1. (11-20)-oriented Rb2LiRhH6 surface [#164], 5.9 Å thick: LDA (remark: doubtful: it includes the strain energy of another functional's geometry) surface energy per unit area 0.32 J m-2